PBEsol+DMFT gives the F2Fe(110) surface (space group C2/m) (6.5 Å film) (remark: not the ground state) a calculated band gap Eg of 4.12 eV.
hybrid DFT (HSE06) predicts that a neutral Pd vacancy (site 3 of 3) in Cu3Pd5 (space group Cmmm) (32-atom cell) has a density of states within about 0.4 eV of the Fermi energy of 0.496 states/eV per atom.
hybrid DFT (HSE06) gives a (11-20)-oriented film of CaNiSi2 (about 8 Å thick (on the ordered crystal's own axes), with Sr for the outermost Ca) a calculated band gap Eg of 0.00 eV.
DFT (PBEsol) gives a neutral Si vacancy (site 1 of 3) in Ge3N8Si3 (space group Cc) (28-atom cell, from the pure elements) an E_f of 11.81 eV.
PET-MAD-S 1.6 (machine-learned potential) gives Pb substituting for Ga (site 1 of 2) in Ga6MgSc (space group P4/mmm) (1 in 24) a substitution energy of 0.63 eV.
DFT (LDA) gives Pb substituting for Ge (site 1 of 2) in GePd2 (space group P31m) (1 in 9) (remark: doubtful: it includes the strain energy of another functional's geometry) a substitution energy of 1.90 eV.
DFT (PBEsol) predicts that Li6P2Se5Te3 (space group P1) has a formation energy from the elements of -0.63 eV per atom.
DFT (r2SCAN) gives In substituting for Tl in Ba2NbO6Tl (space group I4/m) (1 in 4) a calculated maximum gap around the Fermi energy of 2.635 eV and a calculated HOMO-LUMO gap of 2.635 eV.
DFT (r2SCAN) gives the HfNi5Sc4(101) surface (space group P4/mmm) (9.2 Å film) a mean NN distance of 2.593 Å, a film thickness (nucleus to nucleus) of 8.198 Å and a minimum atomic pair distance r_min of 2.488 Å.
BEEF-vdW predicts that Hg substituting for In in Al3As2InSb2 (space group Cm) (1 in 4) has a calculated maximum gap around the Fermi energy of 0.349 eV and a calculated HOMO-LUMO gap of 0.000 eV.
vdW-DF3-opt2 predicts that AuClF (space group C2/c) has a density of states within about 0.4 eV of the Fermi energy of 0.434 states/eV per atom and an AuF2–AuCl2 mixing energy (Cmce endmembers as reference) of -4.755 meV/atom.
TM gives the Se3TaTl(010) surface (space group Pnma) (7.2 Å film) (remark: doubtful: it includes the strain energy of another functional's geometry) a surface energy of 0.32 J/m².